{"compound": "YAu2S4O16", "space_group": "C2/m", "method": "r2SCAN", "number of electrons in occupied 4d states per Y atom": 1.1, "yttrium 4d band centre (filled states only, valence band top at zero) [eV]": -6.45, "number of electrons in occupied 5d states per Au atom": 9.1, "gold 5d band centre (filled states only, valence band top at zero) [eV]": -4.11, "number of electrons in occupied 3p states per S atom": 1.2, "sulfur 3p band centre (filled states only, valence band top at zero) [eV]": -7.85}
{"compound": "Sr2Pt4InSn3", "space_group": "P-4m2", "method": "r2SCAN", "imaginary part of the interband dielectric function at 0.5 eV": 74, "imaginary part of the interband dielectric function at 0.75 eV": 48, "imaginary part of the interband dielectric function at 1 eV": 34, "imaginary part of the interband dielectric function at 1.25 eV": 22, "imaginary part of the interband dielectric function at 1.5 eV": 17, "imaginary part of the interband dielectric function at 2 eV": 15}